Pb₆S₆Se₃Sn₄Te (space group Cm) by PBEsol => ΔH_mix relative to Pb₃Sn₂S₃Se₂ (R3m) and Pb₃Sn₂S₃Te₂ (R3m) 3.312 meV per atom